Task: estimate the DFT (PBEsol) result for a N dopant on an O site (site 2 of 3) in moganite (SiO<sub>2</sub>) (with 4.17% nitrogen).
Answer: net spin magnetization integrated over the cell 1 μB and maximum site-projected spin moment 0.539 μB